Computed values

formula	case	theory	remark	result
InGaZnO₄ in a low-density amorphous state at 5.53 g/cm³	Zn atom (bonded to 4 O at 1.92 to 2.19 Å), defect-free quenched configuration #8	LAK on r2SCAN geometries	such values missed their lab check; a learned potential made the glass	quadrupole coupling C_Q of ⁶⁷Zn 46.2 MHz
non-crystalline In-Zn oxide of metal composition In:Zn = 1:3	Zn atom (bonded to 4 O; 3.90 Å from the defect) (the higher in coupling of 2 such) at an O vacancy holding one H (charge -1; as H on metal; the missing O was bonded to 1 In and 3 Zn; nearest metals Zn at 1.5 Å, Zn at 2.0 Å, Zn at 2.1 Å, In at 2.1 Å and In at 3.5 Å)	r²SCAN	such values missed their lab check; a learned potential made the glass; it may ionize in a larger cell; metals trap two of the electrons, and in HSE06 such forms are almost never as stable as charge +1	quadrupole coupling C_Q of ⁶⁷Zn 20.5 MHz; field-gradient asymmetry η 0.41
amorphous In-Ga-Zn-O (In:Ga:Zn = 1:1:4)	Zn atom (bonded to 4 O; 3.60 Å from the defect) at interstitial H (charge -1; as H on metal; nearest metals Zn at 1.7 Å, Zn at 1.8 Å, Zn at 2.4 Å, Zn at 2.6 Å and Zn at 2.6 Å)	r²SCAN	such values missed their lab check; a learned potential made the glass; usually not the lowest form at this charge	quadrupole coupling C_Q of ⁶⁷Zn 11.8 MHz; field-gradient asymmetry η 0.88
amorphous In-Ga-Zn-O (In:Ga:Zn = 3:1:2)	Zn atom (bonded to 5 O at 1.99 to 2.39 Å), defect-free quenched configuration #5	LAK on r2SCAN geometries	such values missed their lab check; a learned potential made the glass; the sign means little, as η is near 1	quadrupole coupling C_Q of ⁶⁷Zn 18.5 MHz
amorphous In-Ga-Zn oxide (In:Ga:Zn = 1:3:6)	Zn atom (bonded to 5 O at 2.01 to 2.16 Å) (the lower in coupling of 2 such), defect-free, quenched sample 4	LAK on r2SCAN geometries	such values missed their lab check; a learned potential made the glass	quadrupole coupling C_Q of ⁶⁷Zn 14.5 MHz
non-crystalline Ga-Zn oxide of metal composition Ga:Zn = 1:5	Zn atom (bonded to 4 O; 2.78 Å from the defect) at interstitial H (charge +1; as a hydroxyl; nearest metals Zn at 2.6 Å, Zn at 2.7 Å, Zn at 2.8 Å, Zn at 3.0 Å and Zn at 3.0 Å)	HSE06 on r2SCAN geometries	such values missed their lab check; a learned potential made the glass; includes a lasting rearrangement of the glass; the sign means little, as η is near 1	quadrupole coupling C_Q of ⁶⁷Zn -23.7 MHz
amorphous Ga-Zn oxide (Ga:Zn = 5:1)	Zn atom (bonded to 3 O; to 4 O without the defect; 3.30 Å from the defect) at interstitial H (charge -1; as H on metal; nearest metals Ga at 1.5 Å, Ga at 1.8 Å, Ga at 3.0 Å, Ga at 3.1 Å and Ga at 3.2 Å)	r²SCAN	such values missed their lab check; a learned potential made the glass; usually not the lowest form at this charge	quadrupole coupling C_Q of ⁶⁷Zn 43.2 MHz; field-gradient asymmetry η 0.52
non-crystalline In-Zn oxide of metal composition In:Zn = 1:2	Zn atom (bonded to 5 O and 1 H; to 5 O without the defect; 1.75 Å from the defect) at interstitial H (charge -1; as H on metal; nearest metals Zn at 1.7 Å, Zn at 1.7 Å, Zn at 1.8 Å, Zn at 2.8 Å and In at 3.2 Å)	HSE06 on r2SCAN geometries	such values missed their lab check; a learned potential made the glass; it may ionize in a larger cell; usually not the lowest form at this charge	quadrupole coupling C_Q of ⁶⁷Zn 19.3 MHz